Relaxed structures from a DFT study of an O vacancy near the interface of amorphous Al2O3 on amorphous InGaZn4O7

They can include metastable forms and reference structures, such as a clean host or a free molecule. Learned potentials proposed many of the starting structures, and made any amorphous part.

A reaction's end (Al52Ga11H2In11O154Zn44, charge +2), relaxed in r2SCAN:
274
Lattice="11 0 0 0 11 0 0 0 25.5228" pbc="T T T"
Al 3.607 1.371 0.047
Zn 3.549 4.392 0.057
Zn 0.548 1.348 0.226
O 5.497 3.874 0.174
O 8.567 7.757 0.186
Al 10.662 4.589 0.37
Zn 2.238 6.962 0.387
Zn 5.092 8.637 0.401
Ga 6.645 0.505 0.516
Zn 10.516 7.897 0.482
O 7.02 9.739 0.585
In 7.559 5.821 0.667
O 3.209 8.838 0.808
Zn 8.62 2.317 1.427
O 6.019 7.198 1.445
O 2.988 5.596 1.454
O 3.934 1.89 1.71
O 10.42 1.565 1.856
O 6.871 1.379 2.123
O 7.753 3.994 2.071
O 0.879 7.592 2.09
In 7.753 8.454 2.127
O 10.838 4.477 2.163
In 5.69 3.19 2.272
Zn 4.468 6.507 2.384
Zn 1.353 5.694 2.596
O 8.727 6.615 2.593
Zn 2.363 8.879 2.652
Zn 10.729 10.895 2.797
O 9.55 9.364 2.961
Ga 3.055 0.947 3.054
O 1.681 10.672 3.05
Zn 0.344 2.779 3.181
O 4.889 4.867 3.334
Zn 10.482 7.669 3.515
In 8.955 4.816 3.641
O 3.801 7.883 3.636
O 6.961 9.563 3.674
Zn 6.344 0.578 3.813
O 2.163 2.418 3.839
O 4.426 10.954 3.779
O 5.431 2.47 4.422
Zn 5.241 8.974 4.421
O 1.948 5.451 4.461
Ga 8.681 10.005 4.609
O 10.212 3.368 4.731
In 3.44 3.85 4.66
O 10.315 0.154 4.8
Zn 5.755 5.765 4.835
O 0.962 8.365 4.813
O 9.965 6.31 5.072
Zn 2.629 7.269 5.095
Zn 1.083 10.326 5.183
O 7.684 0.43 5.334
O 7.575 5.005 5.281
Zn 4.383 0.623 5.628
O 6.389 7.391 5.567
Zn 9.453 1.597 5.848
In 0.38 4.842 5.781
O 8.951 8.649 5.835
Ga 8.162 6.867 5.92
O 2.524 0.3 6.129
O 4.665 4.663 6.099
In 6.466 3.252 6.159
O 5 9.759 6.207
In 10.806 7.966 6.568
O 1.856 3.633 6.69
Zn 1.581 1.712 6.903
O 3.295 7.673 6.859
Zn 6.663 10.739 6.858
O 5.478 1.434 7.07
O 8.223 2.451 7.115
Zn 5.402 8.111 7.209
Zn 2.989 9.62 7.263
O 0.902 9.502 7.376
O 10.779 1.526 7.52
O 0.577 6.198 7.487
O 8.732 6.86 7.755
Zn 4.67 5.083 7.985
O 6.242 3.987 8.226
Zn 2.355 6.837 8.284
Zn 9.743 2.871 8.444
O 6.794 9.53 8.356
Zn 4.248 1.17 8.54
O 5.605 6.723 8.522
Zn 0.137 10.864 8.457
Ga 1.981 3.848 8.551
Zn 6.971 2.238 8.682
Zn 7.303 5.605 8.735
O 2.633 2.154 8.913
O 3.909 10.268 8.899
Zn 10.277 5.761 8.999
O 8.82 4.458 9.206
O 3.12 5.145 9.165
In 8.344 8.431 9.194
O 0.409 4.014 9.455
O 9.589 10.108 9.545
O 5.729 1.312 9.917
O 2.23 7.726 9.949
Zn 5.679 10.131 9.948
O 8.623 1.977 10.04
O 1.275 10.979 10.105
O 7.52 6.976 10.445
O 10.312 7.142 10.428
Zn 5.539 7.21 10.382
In 2.9 9.573 10.633
Ga 8.557 0.267 10.651
Ga 8.428 3.675 10.872
In 2.218 1.679 10.967
Zn 10.917 10.062 11.091
O 7.232 10.16 11.139
Zn 3.406 5.076 11.213
Ga 0.991 7.24 11.183
O 4.767 8.759 11.254
Ga 5.447 2.38 11.365
O 6.678 3.759 11.372
Zn 0.398 4.267 11.446
O 3.76 3.15 11.577
O 3.474 0.234 11.827
O 9.569 4.765 11.791
O 4.933 6.035 11.887
Zn 8.858 6.749 11.857
O 0.64 2.444 12.11
O 1.626 5.699 12.061
O 0.995 8.87 12.104
O 9.657 0.107 12.161
Zn 6.431 5.197 12.719
Zn 7.49 9.673 12.946
Ga 10.165 1.638 13.014
Zn 4.676 7.665 12.963
O 5.67 1.515 13.094
O 8.593 2.632 13.198
O 8.794 8.291 13.237
Al 4.11 0.494 13.43
Zn 10.628 8.637 13.451
O 8.004 5.907 13.638
Zn 9.345 4.534 13.753
Zn 4.25 3.287 13.875
O 2.951 7.406 13.862
Al 1.786 5.968 14.025
O 6.26 8.174 14.11
O 3.169 1.69 14.194
Ga 7.047 2.34 14.169
Zn 1.508 2.671 14.195
O 0.251 6.997 14.155
O 6.128 4.008 14.284
O 0.083 4.204 14.339
O 2.823 4.506 14.253
O 4.186 9.942 14.365
O 0.019 1.336 14.548
O 7.045 10.614 14.596
Al 7.83 7.355 14.715
Al 2.909 8.781 14.909
H 1.436 9.559 14.887
Al 5.741 9.55 15.187
O 7.643 1.905 15.9
Al 10.89 6.921 15.873
O 9.274 7.992 15.851
Al 5.93 4.854 15.956
O 1.427 5.836 15.979
O 4.39 5.792 16.011
H 0.915 9.11 15.953
Al 0.207 4.276 16.113
Al 3.125 4.406 16.119
O 9.37 10.82 16.134
Al 7.581 0.175 16.183
Al 10.463 1.255 16.188
O 1.727 3.221 16.24
O 4.647 3.296 16.165
O 7.073 6.466 16.172
O 5.474 0.268 16.597
O 9.98 5.582 16.564
O 3.227 8.359 16.584
O 6.3 8.95 16.744
O 0.511 8.617 16.798
O 10.183 2.945 16.872
O 7.334 4.215 16.918
Al 9.757 9.311 16.918
Al 4.877 1.862 17.142
O 0.704 0.674 17.207
Al 8.408 5.527 17.388
Al 1.692 2.029 17.543
Al 3.602 6.506 17.48
Al 7.822 2.663 17.573
Al 6.452 7.519 17.823
O 3.327 1.521 17.936
O 3.1 4.794 17.908
Al 2.062 8.73 17.891
O 7.587 10.951 17.956
Al 5.961 10.26 18.104
O 6.162 2.407 18.303
O 5.099 6.541 18.444
O 7.779 6.653 18.614
O 2.437 7.227 18.631
O 9.541 9.461 18.647
O 8.98 1.887 18.758
O 1.151 3.042 18.883
O 9.101 4.509 18.917
O 2.265 10.126 18.855
Al 10.292 3.135 18.992
O 5.889 8.815 19.125
Al 8.924 0.157 19.246
Al 3.331 0.442 19.346
O 5.065 0.184 19.428
Al 2.539 4.261 19.482
Al 5.7 3.141 19.816
Al 10.002 8.48 20.033
O 3.902 3.111 20.11
O 6.476 4.708 20.082
O 1.142 5.335 20.069
Al 8.243 5.585 20.103
Al 5.236 5.964 20.117
O 0.739 8.459 20.08
O 10.636 0.288 20.29
O 9.445 6.92 20.442
Al 2.018 6.998 20.357
Al 1.143 10.195 20.441
O 3.588 5.604 20.626
Al 5.007 8.665 20.644
O 7.768 10.937 20.596
O 2.385 0.482 20.835
O 10.523 3.066 20.856
Al 6.106 0.398 20.98
O 3.276 8.364 21.006
O 5.853 2.119 21.23
O 5.844 7.191 21.235
Al 0.573 4.377 21.413
O 9.446 9.157 21.58
Al 10.72 1.489 21.666
O 5.285 10.004 21.713
Al 4.158 2.666 21.896
O 2.197 3.764 22.046
O 8.382 5.538 21.991
O 1.823 6.652 22.151
Al 9.025 7.299 22.16
Al 8.437 10.518 22.228
O 0.92 10.065 22.375
O 9.23 1.179 22.543
Al 3.28 5.364 22.532
Al 2.305 0.336 22.633
O 3.918 1.158 22.807
O 4.687 4.117 22.83
Al 2.951 8.089 22.787
O 1.025 1.65 22.945
O 6.831 0.345 23
O 10.789 4.785 22.965
O 7.643 7.905 23.039
Al 5.97 7.227 23.121
O 4.196 6.853 23.184
Al 8.938 4.595 23.344
O 10.432 7.497 23.26
O 7.534 3.398 23.407
Al 10.63 9.298 23.429
Al 5.046 10.566 23.433
O 3.234 9.852 23.521
Al 7.887 1.685 23.569
Al 0.805 6.36 23.675
Al 1.605 3.293 23.792
O 8.978 9.948 23.877
Al 6.019 4.22 24.013
O 2.257 5.106 24.096
O 5.758 8.876 24.116
O 6.519 5.879 24.232
O 1.914 7.872 24.252
Al 7.714 8.889 24.561
O 2.995 2.752 24.758
O 5.038 0.422 25.109
O 0.379 3.172 25.14
O 9.063 4.744 25.129
O 0.289 9.539 25.133
Al 2.115 9.573 25.058
O 8.017 1.483 25.29
O 0.325 6.148 25.439
O 2.164 0.334 25.514

A reaction's end (Al52Ga11H2In11O154Zn44, charge +2), relaxed in r2SCAN:
274
Lattice="11 0 0 0 11 0 0 0 25.5228" pbc="T T T"
O 2.167 0.329 0.008
Al 3.609 1.366 0.05
Zn 3.548 4.385 0.059
Zn 0.549 1.344 0.226
O 5.495 3.865 0.178
O 8.571 7.758 0.193
Al 10.665 4.585 0.368
Zn 2.246 6.953 0.381
Zn 5.094 8.637 0.402
Ga 6.648 0.506 0.515
Zn 10.52 7.895 0.481
O 7.025 9.741 0.587
In 7.563 5.823 0.67
O 3.211 8.832 0.812
Zn 8.62 2.32 1.425
O 2.989 5.591 1.458
O 6.02 7.199 1.45
O 3.934 1.89 1.712
O 10.419 1.565 1.856
O 6.871 1.379 2.123
O 7.751 3.995 2.074
O 0.876 7.591 2.093
In 7.753 8.455 2.13
O 10.837 4.475 2.163
In 5.689 3.188 2.273
Zn 4.467 6.506 2.385
Zn 1.351 5.693 2.595
O 8.726 6.617 2.602
Zn 2.36 8.875 2.651
Zn 10.722 10.896 2.796
O 9.547 9.365 2.969
Ga 3.051 0.946 3.051
O 1.677 10.669 3.053
Zn 0.339 2.78 3.183
O 4.887 4.866 3.336
Zn 10.479 7.667 3.513
In 8.951 4.815 3.644
O 3.796 7.879 3.64
O 6.959 9.564 3.678
Zn 6.341 0.578 3.812
O 2.159 2.417 3.837
O 4.423 10.953 3.778
O 5.426 2.467 4.424
Zn 5.235 8.977 4.417
O 1.942 5.452 4.463
Ga 8.678 10.006 4.614
O 10.206 3.37 4.734
In 3.434 3.85 4.656
O 10.311 0.157 4.802
Zn 5.75 5.764 4.836
O 0.96 8.37 4.814
O 9.961 6.315 5.077
Zn 2.625 7.269 5.1
Zn 1.083 10.334 5.17
O 7.68 0.432 5.338
O 7.57 5.004 5.284
Zn 4.375 0.626 5.625
O 6.385 7.391 5.566
In 0.374 4.846 5.783
O 8.945 8.653 5.847
Zn 9.446 1.598 5.854
Ga 8.158 6.868 5.919
O 2.515 0.304 6.128
O 4.655 4.662 6.099
In 6.458 3.253 6.161
O 4.988 9.758 6.206
In 10.806 7.971 6.564
O 1.843 3.634 6.693
Zn 1.567 1.709 6.918
O 3.277 7.674 6.871
Zn 6.654 10.737 6.854
O 5.471 1.433 7.069
O 8.215 2.455 7.12
Zn 5.386 8.107 7.2
Zn 2.978 9.624 7.255
O 0.896 9.501 7.391
O 10.763 1.518 7.531
O 0.566 6.203 7.493
O 8.718 6.851 7.756
Zn 4.647 5.077 7.987
O 6.224 3.985 8.23
Zn 2.337 6.847 8.304
O 6.789 9.529 8.353
Zn 4.237 1.185 8.536
Zn 9.731 2.871 8.451
O 5.581 6.719 8.511
Zn 0.116 10.855 8.467
Ga 1.969 3.856 8.551
Zn 6.96 2.237 8.685
Zn 7.286 5.601 8.727
O 2.606 2.147 8.894
O 3.902 10.276 8.892
Zn 10.26 5.766 8.997
O 8.804 4.459 9.216
O 3.102 5.152 9.178
In 8.339 8.426 9.184
O 0.392 4.015 9.449
O 9.574 10.102 9.564
O 5.708 1.321 9.917
Zn 5.671 10.137 9.929
O 8.608 1.976 10.048
O 2.193 7.742 9.974
O 1.259 10.965 10.118
O 7.493 6.972 10.421
O 10.292 7.14 10.439
Zn 5.514 7.195 10.368
In 2.899 9.578 10.617
Ga 8.54 0.265 10.664
Ga 8.409 3.674 10.878
In 2.201 1.677 10.952
Zn 10.903 10.06 11.12
O 7.193 10.188 11.149
Zn 3.387 5.062 11.249
Ga 0.962 7.257 11.214
O 4.759 8.754 11.245
Ga 5.42 2.388 11.368
O 6.662 3.753 11.393
Zn 0.375 4.278 11.432
O 3.727 3.134 11.539
O 3.446 0.223 11.833
O 9.546 4.766 11.802
Zn 8.802 6.718 11.838
O 4.927 6.028 11.893
O 0.631 2.458 12.096
O 1.597 5.705 12.073
O 9.64 0.115 12.168
O 0.928 8.868 12.182
Zn 6.411 5.179 12.748
Zn 4.706 7.667 12.949
Zn 7.396 9.658 12.944
Ga 10.163 1.648 13
O 5.656 1.515 13.102
O 8.601 2.644 13.217
O 8.685 8.262 13.183
Al 4.103 0.494 13.419
Zn 10.489 8.533 13.444
O 7.98 5.899 13.665
Zn 9.347 4.552 13.772
O 2.94 7.4 13.841
Zn 4.279 3.241 14.004
Al 1.75 5.929 14.033
O 3.152 1.661 14.211
Ga 7.057 2.322 14.178
Zn 1.522 2.701 14.17
O 2.849 4.501 14.232
O 0.298 7.044 14.23
O 6.215 8.216 14.158
O 6.145 3.993 14.317
O 0.119 4.261 14.319
O 4.179 9.946 14.372
O 0.042 1.349 14.521
H 1.521 9.883 14.473
O 7.071 10.634 14.607
Al 7.799 7.362 14.743
Al 3.056 8.686 14.942
H 1.589 10.181 15.175
Al 5.739 9.64 15.257
O 9.231 8.019 15.808
O 7.651 1.88 15.905
Al 5.944 4.86 15.986
O 1.481 5.796 15.99
O 4.392 5.8 16.037
Al 10.95 6.971 15.96
Al 0.222 4.286 16.108
Al 3.097 4.447 16.127
Al 7.703 0.147 16.17
Al 10.516 1.256 16.171
O 1.742 3.222 16.225
O 4.63 3.289 16.169
O 7.06 6.449 16.189
O 9.453 10.803 16.151
O 5.399 0.215 16.58
O 10.004 5.591 16.557
O 3.209 8.386 16.608
O 6.328 8.945 16.761
O 10.223 2.934 16.852
O 7.35 4.196 16.939
O 0.451 8.445 16.921
Al 9.861 9.263 16.917
O 0.797 0.657 17.124
Al 4.858 1.835 17.132
Al 8.44 5.507 17.399
Al 1.714 2.041 17.535
Al 3.623 6.487 17.537
Al 7.795 2.622 17.578
Al 6.479 7.513 17.839
O 3.117 4.779 17.932
Al 1.95 8.69 17.872
O 7.576 10.991 17.934
O 3.329 1.517 17.957
Al 5.971 10.25 18.099
O 6.138 2.385 18.295
O 5.128 6.533 18.468
O 7.803 6.639 18.616
O 9.519 9.475 18.644
O 8.992 1.887 18.746
O 2.465 7.231 18.652
O 2.225 10.094 18.842
O 1.154 3.033 18.881
O 9.134 4.514 18.924
Al 10.303 3.134 18.995
O 5.923 8.81 19.138
Al 8.925 0.152 19.238
Al 3.316 0.387 19.325
O 5.057 0.157 19.42
Al 2.546 4.253 19.504
Al 5.693 3.132 19.81
Al 9.992 8.475 20.016
O 3.905 3.113 20.124
O 6.488 4.69 20.082
O 1.149 5.332 20.073
Al 8.26 5.577 20.108
Al 5.251 5.948 20.14
O 0.73 8.444 20.1
O 10.64 0.289 20.284
O 9.455 6.913 20.448
Al 2.018 7.003 20.363
Al 1.137 10.18 20.436
O 3.599 5.598 20.642
Al 5.016 8.655 20.645
O 7.766 10.946 20.586
O 2.393 0.455 20.828
O 10.529 3.063 20.859
Al 6.099 0.386 20.966
O 3.285 8.36 21.016
O 5.856 2.106 21.222
O 5.853 7.182 21.248
Al 0.57 4.381 21.418
O 9.432 9.153 21.568
Al 10.725 1.484 21.664
O 5.294 9.995 21.716
Al 4.171 2.655 21.898
O 2.192 3.767 22.05
O 8.381 5.537 21.994
O 1.829 6.648 22.157
Al 9.029 7.304 22.159
Al 8.436 10.517 22.221
O 0.916 10.064 22.377
O 9.234 1.176 22.54
Al 3.282 5.359 22.537
Al 2.31 0.326 22.623
O 3.922 1.149 22.805
O 4.691 4.107 22.837
Al 2.959 8.084 22.792
O 1.034 1.644 22.941
O 6.835 0.34 23.005
O 10.785 4.789 22.969
Al 5.974 7.222 23.13
O 7.648 7.896 23.051
O 4.2 6.847 23.197
Al 8.936 4.596 23.347
O 10.434 7.5 23.262
O 7.536 3.394 23.41
Al 10.633 9.299 23.433
Al 5.052 10.564 23.433
O 3.236 9.85 23.525
Al 7.892 1.681 23.568
Al 0.804 6.359 23.676
Al 1.609 3.286 23.791
O 8.982 9.948 23.872
Al 6.021 4.213 24.019
O 2.259 5.101 24.103
O 5.761 8.874 24.12
O 6.522 5.871 24.24
O 1.915 7.871 24.256
Al 7.719 8.889 24.562
O 2.996 2.744 24.758
O 5.041 0.42 25.111
O 0.38 3.166 25.137
O 9.063 4.741 25.133
O 0.291 9.541 25.138
Al 2.117 9.571 25.061
O 8.022 1.482 25.29
O 0.327 6.146 25.441
